Mn2BeAs2 [P42/nmc]; r2SCAN; density: 4.99 g/cm³; energy above competing phases: 86 meV/atom; cohesive energy: 3.48 eV/atom
LiBeBrCl2 [Cmc21]; PBE; energy above competing phases: 22 meV/atom
Li2TiAg2 [P4/nmm]; r2SCAN; volume: 17 Å³ per atom
La(OH)3·H2O [Pmn21]; r²SCAN+D4; energy above competing phases: 5 meV/atom
RbBiHf2O6 [Cm]; HSEsol; magnetic moment: 0.0 μB per atom
Zr4MoSi3 [I4/mcm]; r2SCAN; shear modulus: 80 GPa; Young's modulus: 205 GPa
TaReO6 [R-3]; r2SCAN; formation energy: -2.2 eV per atom
BaVHO2 [P4/mmm]; r2SCAN; formation energy: -2.2 eV per atom
Rb3Au3PbTe [R3m]; HSE06; computed band gap: 1.1 eV
ScBO3 [P6322]; r2SCAN; formation energy: -3.2 eV per atom
Mn2I3Br [P3m1]; r²SCAN+rVV10; computed least direct gap: 2.20 eV
GdBeSi [I41md]; r2SCAN; formation energy: -0.6 eV per atom